Computed values

formula; system; method; remark; d(H_ads–O_surf), shortest [Å]; height of the precursor Ru atom above the topmost heavy atom of the undisturbed layer [Å]; net Bader charge on the adsorbed molecule [e]
a-MoO3 surface (4.1 OH nm⁻²) representing the native oxide of molybdenum; "tricarbonyl(trimethylenemethane)ruthenium adsorbed on a full inhibitor layer of 3-hexyne (bound by hexyne + H* → C6H11*; 2.7 per nm²), less one molecule per cell,, 1.46 nm² supercell"; r²SCAN+rVV10; one patch of a glass that a learned potential made; 2.37; -0.1; 0.01